First-principles data

We ran TM on the (11-20) face of Ti3InS6 [No. 148] (11.6 Å thin film) and found that its N(E) within ~0.2 eV of EF is 0.399 states/eV per atom.
When the (10-11) face of Ta6Mo [No. 148] (8.2 Å thin film) is calculated with mBEEF, the calculated band gap Eg is 0.00 eV.